Calculated properties

Li3BeF5 (space group P-421m) / r2SCAN meta-GGA / total magnetic moment per atom 0.0 μB per atom
Ba2VSi2O7Te (space group Pba2, no. 32) / r²SCAN+U / total magnetic moment per atom 0.0 μB per atom
RbO4 (space group I-42m, no. 121) / r2SCAN meta-GGA (remark: the magnetic order is undecided) / total magnetic moment per atom 0.2 μB per atom
MnTiCl4 (space group Imma, no. 74) / r²SCAN+U / total magnetic moment per atom 0.5 μB per atom